We ran r2SCAN+rVV10 with HSE06 band edges on a perovskite potassium tantalate (110)/cubic yttrium dititanate (110) junction and found that its band offset VBM(KTaO3) − VBM(Y2Ti2O7) is -0.110 eV and its band offset CBM(KTaO3) − CBM(Y2Ti2O7) is -1.18 eV.

We ran r2SCAN+rVV10 with HSE06 band edges on a tetragonal germanium dioxide (101)/rhombohedral magnesium titanate (0001) junction and found that its band offset VBM(GeO2) − VBM(MgTiO3) is -2.23 eV and its band offset CBM(GeO2) − CBM(MgTiO3) is -3.74 eV.

When a cubic sodium chloride (100)/orthorhombic antimony trisulfide (100) junction is calculated with r2SCAN+rVV10 with HSE06 band edges, the band offset VBM(NaCl) − VBM(Sb2S3) is -1.92 eV and the band offset CBM(NaCl) − CBM(Sb2S3) is 2.98 eV.

When a cubic sodium chloride (100)/orthorhombic HfGeTe4(010) junction, coincidence cell 2 is calculated with r2SCAN+rVV10 with HSE06 band edges, the band offset VBM(NaCl) − VBM(HfGeTe4) is -2.89 eV and the band offset CBM(NaCl) − CBM(HfGeTe4) is 3.15 eV.

When Fm-3m NaCl(100) on I-42d ZnSnP2(100) is calculated with r2SCAN+rVV10 with HSE06 band edges, the band offset VBM(NaCl) − VBM(ZnSnP2) is -2.07 eV and the band offset CBM(NaCl) − CBM(ZnSnP2) is 2.90 eV.

When Immm RbO(011) on Immm CsO(011) is calculated with r2SCAN+rVV10 with HSE06 band edges, the band offset VBM(RbO) − VBM(CsO) is -0.0572 eV and the band offset CBM(RbO) − CBM(CsO) is 0.214 eV.

We ran r2SCAN+rVV10 with HSE06 band edges on P63mc CdS(10-10) on P42/mnm SnO2(110) and found that its band offset VBM(CdS) − VBM(SnO2) is 1.43 eV and its band offset CBM(CdS) − CBM(SnO2) is 0.771 eV.

When a monoclinic hafnium oxide (10-1)/hexagonal boron nitride (0001) junction is calculated with r2SCAN+rVV10 with HSE06 band edges, the band offset VBM(HfO2) − VBM(BN) is -1.07 eV and the band offset CBM(HfO2) − CBM(BN) is -0.918 eV.

We ran r2SCAN+rVV10 with HSE06 band edges on a cubic strontium oxide (100)/tetragonal hafnium oxide (101) junction, coincidence cell 4 and found that its band offset VBM(SrO) − VBM(HfO2) is 2.01 eV and its band offset CBM(SrO) − CBM(HfO2) is 0.475 eV.

We ran r2SCAN+rVV10 with HSE06 band edges on a cubic barium stannate (100)/δ-UO3(100) junction and found that its band offset VBM(BaSnO3) − VBM(UO3) is -1.04 eV and its band offset CBM(BaSnO3) − CBM(UO3) is -0.790 eV.

We ran r2SCAN+rVV10 with HSE06 band edges on a zinc-blende beryllium telluride (110)/cubic gallium nitride (110) junction and found that its band offset VBM(BeTe) − VBM(GaN) is 1.72 eV and its band offset CBM(BeTe) − CBM(GaN) is 1.10 eV.

We ran r2SCAN+rVV10 with HSE06 band edges on Ia-3 Gd2O3(110) on I-42d CuBSe2(101) (remark: 4f levels left out) and found that its band offset VBM(Gd2O3) − VBM(CuBSe2) is -2.55 eV and its band offset CBM(Gd2O3) − CBM(CuBSe2) is 0.497 eV.

We ran r2SCAN+rVV10 with HSE06 band edges on an orthorhombic lanthanum scandate (001)/cubic indium phosphide (110) junction and found that its band offset VBM(LaScO3) − VBM(InP) is -2.43 eV and its band offset CBM(LaScO3) − CBM(InP) is 2.03 eV.

We ran r2SCAN+rVV10 with HSE06 band edges on a cubic yttrium oxide (110)/rhombohedral calcium cyanamide (01-12) junction and found that its band offset VBM(Y2O3) − VBM(CaCN2) is -1.58 eV and its band offset CBM(Y2O3) − CBM(CaCN2) is -0.753 eV.

We ran r2SCAN+rVV10 with HSE06 band edges on a cubic scandium nitride (100)/trigonal SrMg2N2(0001) junction and found that its band offset VBM(ScN) − VBM(SrMg2N2) is 0.593 eV and its band offset CBM(ScN) − CBM(SrMg2N2) is -1.43 eV.

We ran r2SCAN+rVV10 with HSE06 band edges on P63mc ZnO(11-20) on Pm-3m SrMnO3(100) and found that its band offset VBM(ZnO) − VBM(SrMnO3) is 0.0597 eV and its band offset CBM(ZnO) − CBM(SrMnO3) is 0.631 eV.